Computed values

Q: What does r2SCAN meta-GGA give for V_O near the a-SiO2/a-InGaZnO4 interface (d = 3.1 Å from interface 2 into a-InGaZnO4, first shell 1 Ga / 1 In / 1 Zn) (remark: one site in one model; shallow levels aren't counted; a lower structure may be missing)?
A: The most stable defect charge state with the Fermi energy at the amorphous InGaZnO4 valence-band edge is 2 e and the equilibrium defect charge in the n-type limit, EF = EC of amorphous InGaZnO4 is 0.00 e.